Computed values

SnGaAlMgAs4 (#82), at 1 GPa / DFT-HSE06 / calculated lowest direct bandgap 1.603 eV
Ti4Si3GeS4 (I-42m) / DFT-PBEsol / calculated energy gap 0.00 eV
TaNbRu3Co3 (P4mm) / SevenNet-0 (machine-learned potential) / bulk modulus B 227 GPa
AgNiHf2 (#225) / DFT-HSE06 / calculated energy gap 0.00 eV